Computed values

| formula | symmetry | functional | result |
|---|---|---|---|
| orthorhombic Bi2 Hg1 Np1 O8 | No. 65 | r2SCAN | bare Drude plasma energy 1.97 eV; unscreened plasma energy (minimum over polarisation directions) 1.74 eV; lowest volume plasmon energy E$_p$ 10.24 eV; solar absorptance α$_s$ (opaque) 76 %; T$_{vis}$ of a 10 nm film 73 %; spectral width of the indefinite-permittivity range 0.00 eV |
| monoclinic Bi1 Hg1 O4 Y1 | No. 12 | r2SCAN | occupation n_5d per Hg atom 9.7; occupied Hg 5d band center relative to the valence band maximum -6.76 eV; occupation n_2p per O atom 5.0; occupied O 2p band center relative to the valence band maximum -2.56 eV |
| orthorhombic F4 Na1 Ti1 | No. 60 | r2SCAN+U shifted to the HSE06 gap | n$_a$(589 nm) 1.46; n$_b$(589 nm) 1.45; index of refraction for c-polarized light (589 nm) 1.50 |
| tetragonal Cu4 Pd1 Zn15 | No. 123 | r2SCAN | ΔH$_f$ -0.11 eV/atom |